Simulation summary

## Re₂VSe₅Te in Cm
r2SCAN+D3(BJ) results
theoretical band gap: 0.00 eV

## ordered Ba₂Si₀.₅Ge₀.₅ in R-3m, (11-20) face, 11.1 Å slab
GAM results
theoretical band gap: 0.00 eV

## BeZnGe₂As₄ in I-42m
r2SCAN+SOC results
theoretical band gap: 0.00 eV

## paraelectric barium aluminate
HSE results
theoretical band gap: 5.60 eV
measured: BaAl2O4 (P63): band gap = 5.8 eV (approximate)

## TaVGe in P4/nmm, (100) face, 8.9 Å slab
GGA-PBEsol results
theoretical band gap: 0.00 eV

## Hf₄MoPd in P4/mmm, (110) face, 11.7 Å slab
HSEsol results
theoretical band gap: 0.00 eV

## CuTa₂O₆ (copper(II) tantalate) in P-1, (001) face, 5.9 Å slab
HSE12s results
remark: not the ground state
theoretical band gap: 5.08 eV
measured: bulk CuTa2O6 (phase not stated): band gap = 2.4 eV (approximate)

## CaLaPdAu in F-43m, (110) surface, 7.6 Å film
HSEsol+SOC results
theoretical band gap: 0.00 eV

## HfNiGe₂ in P4/nmm
HISS+SOC results
theoretical band gap: 0.00 eV

## InAlPSb in R3m, (11-20) face, 10.5 Å slab
HSE results
theoretical band gap: 1.03 eV

## NiCl₂ (nickel chloride) in P6₃mc, nanosheet, number of layers: 3
HISS results
theoretical band gap: 5.07 eV
measured: bulk NiCl2 (phase not stated): band gap = 4.7 eV (charge-transfer gap)

## CeH₂P₂O₆ in P-3m1, nanosheet, number of layers: 2
r2SCAN+D3(BJ) results
theoretical band gap: 1.70 eV